1. trisilylamine adsorbed on hydroxylated β-Ga2O3(010), with 5.8 terminal OH and 5.8 bridging OH per nm², coverage 0.73 per nm², intact: rev-vdW-DF2//r2SCAN+rVV10 (remark: not checked against measurements) Ead (negative values indicate attraction to the surface) -0.62 eV